First-principles data

(10-10) InCuY surface (space group P-62m, no. 189), 6.4 Å thick film by DFT (PBEsol) -> DOS near E_F (about ±0.2 eV) 1.051 states/eV per atom
Nb5Ta4 (space group P-3m1, no. 164) by HSE06 hybrid DFT -> DOS near E_F (about ±0.2 eV) 1.125 states/eV per atom
Cu3Si, slab model of the (0001) surface, ~8 Å thick, outermost Cu replaced by Ag by r2SCAN meta-GGA (remark: doubtful) -> DOS near E_F (about ±0.2 eV) 0.387 states/eV per atom
(11-20) GaCuMn surface (space group P-6m2, no. 187), 8.1 Å thick film by BEEF-vdW -> DOS near E_F (about ±0.2 eV) 0.685 states/eV per atom, spin polarization near the Fermi level -43.77 %, largest atomic spin magnetic moment 3.372 Bohr magnetons
(11-20) ZnNiIrSr surface (space group R3m, no. 160), 4.2 Å thick film by HSEsol -> DOS near E_F (about ±0.2 eV) 0.407 states/eV per atom
(10-10) Ga5IrSc3 surface (space group P-62m, no. 189), 11.4 Å thick film by HSE06 hybrid DFT -> DOS near E_F (about ±0.2 eV) 0.336 states/eV per atom
Ba5Sr2 (space group R-3m), (11-20) surface, 3.4 Å film by r2SCAN meta-GGA -> DOS near E_F (about ±0.2 eV) 2.541 states/eV per atom
(100) RhCoBaGe2 surface (space group I-4m2, no. 119), 6.1 Å thick film by DFT-LDA -> DOS near E_F (about ±0.2 eV) 0.505 states/eV per atom